Computed values

GGA-PBEsol predicts that Ce$_{2}$MnN$_{2}$Cl$_{2}$ (space group I4/mmm, tetragonal) (uniaxial strain ε = +1% along [001]) (remark: doubtful) has a D(E) averaged from about 0.2 eV below to about 0.2 eV above E$_{F}$ of 1.480 states/eV per atom and a spin polarization around the Fermi energy of 60.09 %.
GGA-PBE gives Pb2CuCdO4 (space group P4/mmm) (at 1.5 GPa) a D(E) averaged from about 0.2 eV below to about 0.2 eV above E$_{F}$ of 0.105 states/eV per atom.
GGA-PBE gives Hf$_{5}$CN$_{4}$ (space group R$\bar{3}$m, rhombohedral) a D(E) averaged from about 0.2 eV below to about 0.2 eV above E$_{F}$ of 0.278 states/eV per atom.
LDA predicts that YPt$_{2}$InP (space group P4/nmm, tetragonal) has a D(E) averaged from about 0.2 eV below to about 0.2 eV above E$_{F}$ of 0.657 states/eV per atom.
GGA-PBE gives CoNiGeSi (space group P2$_{1}$/m, monoclinic) a D(E) averaged from about 0.2 eV below to about 0.2 eV above E$_{F}$ of 0.362 states/eV per atom.
vdW-DF-cx predicts that Pt3Cu3Al2 (space group R-3m) (on the lattice of Ag3Cu3Al2) has a D(E) averaged from about 0.2 eV below to about 0.2 eV above E$_{F}$ of 0.371 states/eV per atom.
GGA-PBE predicts that Ir3Al4 (space group C2/m) (on the lattice of Ni3Al4) has a D(E) averaged from about 0.2 eV below to about 0.2 eV above E$_{F}$ of 0.387 states/eV per atom.
AM05 gives CdMnO$_{2}$ (space group R$\bar{3}$m, rhombohedral) ((0001) biaxial strain, ε = +2.4%) (remark: doubtful) a D(E) averaged from about 0.2 eV below to about 0.2 eV above E$_{F}$ of 0.147 states/eV per atom and a spin polarization around the Fermi energy of 85.19 %.
r²SCAN predicts that PtTe (space group P6$_{3}$/mmc, hexagonal) has a D(E) averaged from about 0.2 eV below to about 0.2 eV above E$_{F}$ of 0.522 states/eV per atom and an average v$_{F}$ of 6.899 10⁵ m/s.
TPSS predicts that Mn$_{2}$CoFe (space group P4/mmm, tetragonal) has a D(E) averaged from about 0.2 eV below to about 0.2 eV above E$_{F}$ of 0.729 states/eV per atom, an average v$_{F}$ of 2.871 10⁵ m/s, a spin polarization around the Fermi energy of 75.88 % and a maximum atom-resolved spin moment of 2.533 Bohr magnetons.
LDA predicts that NbReSe4 (space group P-6m2) has a D(E) averaged from about 0.2 eV below to about 0.2 eV above E$_{F}$ of 0.783 states/eV per atom.
r2SCAN+rVV10 gives VPtS$_{2}$Se$_{2}$ (space group P$\bar{3}$m1, trigonal) a D(E) averaged from about 0.2 eV below to about 0.2 eV above E$_{F}$ of 0.499 states/eV per atom, a spin polarization around the Fermi energy of 72.51 % and a maximum atom-resolved spin moment of 1.518 Bohr magnetons.
r²SCAN predicts that SrFe$_{2}$ZrO$_{6}$ (space group P4/mmm, tetragonal) (at 3 gigapascals) has a D(E) averaged from about 0.2 eV below to about 0.2 eV above E$_{F}$ of 0.344 states/eV per atom, a spin polarization around the Fermi energy of -48.53 % and a maximum atom-resolved spin moment of 2.370 Bohr magnetons.
LDA gives fluorite-type Al$_{2}$Cu (space group Fm$\bar{3}$m, cubic) a D(E) averaged from about 0.2 eV below to about 0.2 eV above E$_{F}$ of 0.275 states/eV per atom and an average v$_{F}$ of 11.55 10⁵ m/s.
r²SCAN gives PdMnTe$_{2}$Se$_{2}$ (space group P2/m, monoclinic) a D(E) averaged from about 0.2 eV below to about 0.2 eV above E$_{F}$ of 0.479 states/eV per atom, a spin polarization around the Fermi energy of 9.76 % and a maximum atom-resolved spin moment of 3.318 Bohr magnetons.
LDA gives niobium dioxide (space group Fm$\bar{3}$m, cubic) a D(E) averaged from about 0.2 eV below to about 0.2 eV above E$_{F}$ of 1.101 states/eV per atom, an average v$_{F}$ of 2.033 10⁵ m/s and an energy difference ΔE vs. the rutile-type polymorph of 158.3 meV atom⁻¹.